First-principles data

compound  space group  method  calculated DD-RSH-CAM minimum direct gap minus fundamental gap [eV]
Tl2SiSe3  P-1  DD-RSH-CAM with spin-orbit coupling  0.11
Sr₂Bi₂S₅  P-3m1  DD-RSH-CAM with spin-orbit coupling  0.00
tetragonal bismuth(III) oxybromide  -  DD-RSH-CAM with spin-orbit coupling  0.21
ScAlO3 perovskite  Pnma  DD-RSH-CAM  0.18
Na₅(N₃)Cl₄  C2/m  DD-RSH-CAM  0.00
CdIBr  P-3m1  DD-RSH-CAM with spin-orbit coupling  0.00
LiZn2AlSe4  I-4  DD-RSH-CAM with spin-orbit coupling  0.00
bismuth thiochloride  Pnma  DD-RSH-CAM with spin-orbit coupling  0.14
Cd₂Br₃  P-3m1  DD-RSH-CAM with spin-orbit coupling  0.73
La₂HfSe₅  Pnma  DD-RSH-CAM with spin-orbit coupling  0.00
copper monoiodide  F-43m  DD-RSH-CAM with spin-orbit coupling  0.00
Cs₂KBiCl₆  P2₁/c  DD-RSH-CAM with spin-orbit coupling  0.02
lithium aluminum diselenide  Pna2₁  DD-RSH-CAM with spin-orbit coupling  0.00